DFT results

normally bonded Si-N pair near the polar-face 4H-SiC/nitrided SiO₂ interface, 1.6 Å into the amorphous SiO2 from interface 1, the Si face, (0001), of 4H-SiC against nitrided SiO2, total charge 0, reaction: Si-N + H2 → Si-H + H-N | r²SCAN+rVV10 (remark: one path at one site in one model; may include a change elsewhere in the stack; not checked against measurements) | forward energy barrier 2.22 eV | reverse barrier 1.33 eV | total-energy change from initial to final state 0.89 eV
SiO₂ on a Si(001) substrate, Si dangling bond (backed by three Si, a centre of the Pb family) near the interface, 0.9 Å into the Si from interface 1, total charge 0, reaction: Si• + H2 → Si-H + H | r²SCAN+rVV10 (remark: one path at one site in one model; the released atom ends up bonded, not free; the same calculation in HSE06 missed its lab check) | forward energy barrier 0.49 eV